compound; space group; case; theory; result; measured
HfTiN2S; I4mm; +1% biaxial strain in the (001) plane, other dimensions held; HSE06; calculated minimum vertical band gap 1.705 eV; -
Ag2SnTe3; Cmc21; -; r2SCANh; calculated minimum vertical band gap 0.676 eV; -
Sr2OIBr; Ima2; +1.5% biaxial strain in the (100) plane, other dimensions held; r2SCANh; "calculated minimum vertical band gap 4.678 eV; strain energy 2.074 meV per atom; mean in-plane normal stress in the tension-positive convention 0.692 GPa"; -
weberite-type La3TaO7; Cmcm; +0.5% uniaxial strain along [100]; RS-DDH; calculated minimum vertical band gap 5.678 eV; unstrained La3TaO7 (orthorhombic weberite, Cmcm): band gap = 4.6 eV